First-principles data

reaction 6 W(s) + chd(g) → 6 WC(s) + 4 H2(g), chd: 1,3-cyclohexadiene; optB88-vdW//rev-vdW-DF2 (remark: not checked against measurements); electronic reaction energy -2.98 eV; reaction free energy with each gas at 1 bar (200 °C) -5.25 eV; reaction free energy with each gas at 1 bar (300 °C) -5.52 eV; reaction free energy with each gas at 1 bar (400 °C) -5.81 eV
monoclinic Hf0.5Zr0.5O2, space group P21/c, doped with barium (6.25% of cation sites) and containing 3.12% compensating oxygen vacancies, clamped to the polar phase's (111) plane at -2% biaxial strain, in its own lowest orientation, one quasi-random Hf15Zr15Ba2O62 cell; HSE06 on r2SCAN+rVV10 geometries (remark: not checked against measurements); highest filled level relative to the polar Pca21 film's (aligned at the anions) 0.02 eV; lowest empty level relative to the polar Pca21 film's (aligned at the anions) -0.07 eV
cubic Sc2O3, complex formed by F on the O site and N on the O site, in its lowest form at each charge; HSE06 hybrid DFT (remark: the supercell may bias an open shell's anisotropy; not checked against measurements); change in formation energy at a hydrostatic volume change of -1.5% (charge -1, Fermi level at the valence band top) 116 meV; change in formation energy at a hydrostatic volume change of +1.5% (charge -1, Fermi level at the valence band top) -118 meV; change in formation energy at -2% biaxial strain in the (001) plane in the most favourable orientation (charge -1, Fermi level at the valence band top) 82 meV; change in formation energy at +2% biaxial strain in the (001) plane in the most favourable orientation (charge -1, Fermi level at the valence band top) -295 meV; change in formation energy at -1% strain under uniaxial stress along [110] in the most favourable orientation (charge -1, Fermi level at the valence band top) -7 meV; change in formation energy at +1% strain under uniaxial stress along [110] in the most favourable orientation (charge -1, Fermi level at the valence band top) -68 meV
amorphous In-Ga oxide (In:Ga = 2:1), In atom (bonded to 5 O at 2.06 to 2.25 Å), defect-free, quenched sample 8; r2SCAN with semicore states (remark: such values missed their lab check, which had only other elements; a learned potential made the glass); quadrupole coupling C_Q of ¹¹⁵In 240 MHz
gaseous W(CO)(N2), name: carbonyl(dinitrogen)tungsten; G0W0@ωB97X-D3(BJ)//ωB97X-D3(BJ) (remark: not checked against measurements; a ground state's spin is unsure); binding energy of occupied level 13 (counted from the highest, with levels of like energy grouped) 33.4 eV; binding energy of occupied level 14 (counted from the highest, with levels of like energy grouped) 34.8 eV
gas-phase reaction Hf(CH3O)3Cp + cyclo[NHSiH2NHSiH2] → Hf(NHSiH2NHSiH2OCH3)(CH3O)2Cp, second reactant: a molecular model of a silazane ring of two Si; surface modeled: silicon nitride; PW6B95-D3(BJ)//ωB97X-D3(BJ) (remark: not checked against measurements; the new group bends back onto the metal, which a surface may not allow; a structure keeps a stray imaginary mode); reaction enthalpy at 298 K -100.1 kJ/mol
Ge (Fd-3m) with Cd on 3.12% of the Ge sites (1.4×10²¹ cm⁻³), periodic array of neutral dopants, at the undoped r2SCAN lattice, no spin-orbit coupling, conduction band edge taken at L; HSE06 on r2SCAN geometries (remark: not checked against measurements); number of free holes per dopant 2
AuAl2 (space group Fm-3m), Ge on Al's site; optB86b-vdW on r2SCAN geometries (remark: not checked against measurements); solution energy (against bulk Ge and bulk Al) 0.94 eV
reaction TiCp2* + H* → Ti(Cp)* + CpH* on Si-terminated C49-TiSi2(021) (axes a < c < b); rev-vdW-DF2 (remark: the saddle is only one stage's, and another may be higher; DFT didn't follow the whole path); Ti-C distance in the transition state (breaking bond) 2.33 Å; C-H distance in the transition state (forming bond) 1.51 Å; magnitude of the transition state's imaginary frequency (rigid slab) 840 cm-1; net Bader charge on the adsorbate in the transition state -0.60 e; zero-point correction to the forward barrier -0.07 eV
reaction MoO2Br2* + Al* → MoO2Br* + AlBr* on Mo(110) precovered with 14.3 Al per nm², 1.12 nm² cell; r2SCAN+rVV10//rev-vdW-DF2 (remark: the same calculation in rev-vdW-DF2 missed its lab check on clean surfaces' barriers; an adsorbed state may be short-lived; it may split as it lands); activation barrier from the separately adsorbed reactants 1.07 eV
clean iridium (111) surface, ordered monolayer of the carboxylic acid C5H10O2 (R-COOH → RCOO* + ½ H2, R = butyl), 3.93 molecules per nm², 1 per cell; r2SCAN+rVV10 on rev-vdW-DF2 geometries (remark: this kind of calculation missed its lab check; such changes were mostly too negative); change in work function on coating -2.04 eV
Pca2₁ HfO2 with Ca on 6.25% and W on 6.25% of the cation sites, stress-free, one quasi-random Hf28Ca2W2O64 cell, single domain, axis 1 the long one and 3 along the polarization as counted from fluorite; GGA-PBEsol (remark: not checked against measurements); elastic constant C11 350 GPa; elastic constant C22 372 GPa; elastic constant C33 364 GPa; elastic constant C23 124 GPa; elastic constant C13 108 GPa; elastic constant C12 136 GPa